First-principles data

- amorphous SiO2 with a surface OH concentration of 4.1 per nm², reaction O-H* + Si2Cl6 → O-Si(SiCl3)Cl2* + HCl (first ligand exchange; SiCl3 = trichlorosilyl), 1.45 nm² cell: ωB97M-V//r2SCAN+rVV10 (remark: not checked against measurements; one patch of a glass that a learned potential made) adsorption energy before reaction (negative if bound) -0.84 eV, reaction energy (from the separated reactants to the separated products) -0.65 eV, reaction energy (from the separated reactants to the separated products, at the best site found) -0.73 eV, reaction energy (from the separated reactants to the adsorbed products, before desorption) -0.98 eV, desorption energy of the gaseous product 0.32 eV
- (2×1) Si(100) with F on every dimer atom, one each, etch step (*Si)GeF3 + HF(g) → *SiH + GeF4(g) (HF breaking the last Ge-Si back bond; once the site has reacted with 2 F2; Ge in place of the reacting Si atom), 1.18 nm² cell: RPBE//r2SCAN+rVV10 (remark: not checked against measurements) adsorption energy before reaction (negative if bound) 0.05 eV, reaction energy (from the separated reactants to the separated products) -0.73 eV, reaction energy (from the separated reactants to the adsorbed products, before desorption) -0.38 eV, desorption energy of the gaseous product -0.35 eV
- Si(001)-(2×1):H with one C atom in the nearest like top-layer position not directly bonded to the reaction site, which is itself not part of the H coverage, reaction SiHCl3(g) → SiHCl2* + Cl* (dissociative adsorption) at the two atoms of one dimer (bare Si and bare Si), 2.36 nm² cell: r2SCAN+rVV10 (remark: not checked against measurements) adsorption energy before reaction (negative if bound) -0.43 eV, reaction energy (from the separated reactants to the product) -2.45 eV
- bare β-Si3N4(0001), etch step CH3Cl(g) → CH3 (on 1 N) + Cl (on 1 Si) (CH3Cl breaking its C-Cl bond), 1.50 nm² cell: HSE06-D3(BJ)//r2SCAN+rVV10 (remark: not checked against measurements; the surface is metastable, as it has a lower form) adsorption energy before reaction (negative if bound) -1.20 eV, reaction energy (from the separated reactants to the product) -2.77 eV